DFT results

DFT (r2SCAN) predicts that Sc4Rh2CuZn (R-3m) has a bare intraband plasma frequency ħω_p of 5.26 eV, a minimum unscreened plasma energy over polarizations of 5.11 eV, an energy of the lowest plasmon mode of 13.33 eV, a localized surface plasmon resonance quality factor −ε1/ε2 at 633 nm of 0.12, a solar absorptivity of the opaque material of 41 % and a luminous transmittance of a 10 nm thick film of 47 %.
r2SCAN+rVV10 predicts that triclinic GaAsSeS3 (No. 1) has an electron density-of-states effective mass of 0.70 m0, an effective density of states in the conduction band at 300 K of 1.5e+19 cm^-3, an energy separation to the next conduction band of 1.59 eV, a hole effective mass of 1.1 m0, a hole DOS mass mdh of 1.2 m0 and a hole effective density of states (Nv) at 300 K of 3.2e+19 cm^-3.
DFT (r2SCAN) predicts that Hf4Ag3Au (P4mm) has a color coordinate L* of 77, a color coordinate a* of 0.00, a color parameter b* of -4 and a C* value in CIELAB color space of 4.
r2SCAN+rVV10 predicts that monoclinic K3AlS3 (No. 12) has a mean Bader effective charge QB of K of 0.81 e, a mean Bader effective charge QB of Al of 2.33 e and a mean Bader effective charge QB of S of -1.59 e.
DFT (r2SCAN) predicts that tetragonal CaYCu4Si4 (No. 123) has a real relative permittivity (n² − k²) at 633 nm of 1.2 and a dielectric loss factor ε″ at 633 nm wavelength of 14.
DFT (r2SCAN) predicts that hexagonal Laves phase ScRu2 has a reflectance at 450 nm of 61 %, a reflectance at 550 nm of 64 %, a reflectance at 633 nm of 68 % and a reflectance at 650 nm of 69 %.
DFT (r2SCAN) gives SrLaAu2 (P4/mmm) an imaginary part of the interband dielectric function at 0.5 eV of 36, an imaginary part of the interband dielectric function at 0.75 eV of 42, an imaginary part of the interband dielectric function at 1 eV of 27, an imaginary part of the interband dielectric function at 1.25 eV of 17, an imaginary part of the interband dielectric function at 1.5 eV of 11 and an imaginary part of the interband dielectric function at 2 eV of 10.
DFT (r2SCAN) predicts that Y3AgAl3Si2 (P-62m) has an Al–Si nearest-neighbor distance of 2.69 angstrom, an Ag–Al nearest-neighbor distance of 2.73 angstrom and an Y–Ag nearest-neighbor distance of 2.90 angstrom.
r2SCAN+rVV10 gives orthorhombic TlHg3As2Cl3 (No. 57) a mean Bader basin volume V_Bader of Tl of 29.4 Å3, a mean Bader basin volume V_Bader of Hg of 25.2 Å3, a mean Bader basin volume V_Bader of As of 22.8 Å3 and a mean Bader basin volume V_Bader of Cl of 28.4 Å3.
r2SCAN+U+rVV10 gives cubic Cs2InVBr6 (No. 225) a cell volume per atom of 34.8 Å3/atom.
DFT (r2SCAN) gives hexagonal elpasolite Cs2NaAlF6 (No. 166) an effective mass of electrons of 0.48 m0.
DFT (r2SCAN) predicts that orthorhombic PrFeSb3 (No. 57) has a net magnetic moment excluding 4f moments of 0.00 μB per formula unit.
hybrid DFT (HSE06) predicts that monoclinic MgFe2Cl8 (No. 12) has a computed smallest direct gap of 3.49 eV.
DFT (r2SCAN) gives tetragonal IrPt3 (No. 129) a C_abs/V of a small sphere in water (400–700 nm) of 9.4 μm²/μm³ and a C_abs/V of a small sphere in water (700–1350 nm) of 1.6 μm²/μm³.
hybrid DFT (HSE06) gives perovskite YbCoO3 a computed smallest direct gap of 3.17 eV.
hybrid DFT (HSE06) gives triclinic GaPuO4(OH)2 (No. 2) a computed energy band gap of 2.85 eV.
DFT (r2SCAN) gives BeP (C2/m) a Be–P nearest-neighbor distance of 2.17 angstrom.
r2SCAN+U gives tetragonal CeMnPuO6 (No. 102) a Pu 6d orbital occupancy per atom of 1.4, a centre of gravity of the occupied Pu 6d states with respect to the top of the valence band of -3.94 eV, a Pu 5f orbital occupancy per atom of 4.7, a centre of gravity of the occupied Pu 5f states with respect to the top of the valence band of -2.26 eV, an O 2p orbital occupancy per atom of 4.7 and a centre of gravity of the occupied O 2p states with respect to the top of the valence band of -3.13 eV.
r2SCAN+rVV10 gives triclinic Ag2InAsSe4 (No. 1) a main component Vzz of the EFG tensor at In of -8.85 ×10²¹ V/m², a η of the EFG at In of 0.89, an abs(CQ) for In of 165 MHz, a position of the highest-frequency peak in the indium NQR spectrum of 25.7 MHz, a main component Vzz of the EFG tensor at As of -10.3 ×10²¹ V/m² and a η of the EFG at As of 0.23.
DFT (r2SCAN) gives Pd8SnP2 (C2/m) an elastic tensor component C46 of -1.8 GPa.
hybrid DFT (HSE06) gives Rb2Ce3S6 (C2/m) a computed energy band gap of 1.38 eV.
r2SCAN+rVV10 gives Ca4BiNSe (Cmcm) a Bi 6s orbital occupancy per atom of 1.8, a centre of gravity of the occupied Bi 6s states with respect to the top of the valence band of -10.08 eV, a Bi 6p orbital occupancy per atom of 5.0, a centre of gravity of the occupied Bi 6p states with respect to the top of the valence band of -1.43 eV, a N 2p orbital occupancy per atom of 4.9 and a centre of gravity of the occupied N 2p states with respect to the top of the valence band of -1.61 eV.
hybrid DFT (HSE06) gives tetragonal TbBi2O4Cl (No. 123) (remark: 4f levels left out) a computed energy band gap of 2.38 eV.
DFT (r2SCAN) predicts that monoclinic Y2NiGa3 (No. 8) has a real relative permittivity (n² − k²) at 633 nm of 1.5 and a dielectric loss factor ε″ at 633 nm wavelength of 18.